Compound & Space group & System & Theory & Remark & Result \\
\hline
Cr$_3$Hf$_2$Ta$_3$C$_8$ & P2/m, #10 & ε_[001] = +1.5%, uniaxial & HSE & - & calculated band gap 0.0 eV \\
Ca$_2$CoNi$_3$ & C2/m, #12 & ε_[010] = +3.6%, uniaxial & r²SCAN & - & volume 16 A^3/atom \\
Al$_4$GaN$_5$ & I-4, #82 & - & DD-r²SCANH & - & calculated E$_g$^dir 5.773 eV \\
KLaAs & Imm2, #44 & under an applied pressure of 6 GPa & GGA-PBEsol & - & volume 27 A^3/atom \\
Cu$_4$Hg$_2$SnGeSe$_8$ & Amm2, #38 & [010], [100] shear strain component = +0.75% & HSE & - & calculated E$_g$^dir 0.400 eV \\
Nb$_8$Re & I4/mmm, #139 & under an applied pressure of 12 GPa & GGA-PBEsol & - & volume 16 A^3/atom \\
Ni$_2$CuSn & Fm-3m, #225 & ε_[001] = +1.5%, uniaxial & SevenNet-l3i5 (machine-learned potential) & - & ΔE vs. the undeformed cell -0.236 meV/atom; longitudinal stress in uniaxial tension (+) or compression (−) -0.410 GPa \\
MnCo$_2$Ni & P4/mmm, #123 & - & GGA-PBEsol & not the ground state; doubtful & theoretical density 9.553 g/cm^3; average nearest-neighbor distance 2.398 Å; cell length a 2.420 Å; lattice constant c 6.872 Å; mean Co-site bond distance (CN = 12) 2.423 Å \\
CaMnAsH & P4/nmm & - & v2-sregTM & - & N(E) within ~0.2 eV of E$_F$ 0.394 states/eV per atom; spin polarization near E$_F$ -26.73 %; largest local magnetic moment (spin contribution) 1.950 μ_B \\
C4HN5 & P21/c & +0.8% biaxial strain in the (010) plane & rVV10 & - & harmonic mean of the directional hole effective masses 5.541 m0; ΔE vs. the undeformed cell 0.198 meV/atom; direction-averaged in-plane stress σ$_{ip}$ (positive for tension) 0.324 GPa \\
LuGaO$_3$ & Pm-3m, #221 & - & BEEF-vdW & - & harmonic mean of the directional hole effective masses 0.832 m0; arithmetic mean of the Voigt and Reuss shear moduli 98.13 GPa; Hill-averaged Young's modulus 250.0 GPa; elastic stiffness c11 328.9 GPa; elastic stiffness c12 111.8 GPa \\
InAl3BAs5 & R3m & - & r²SCAN & - & volume 22 A^3/atom \\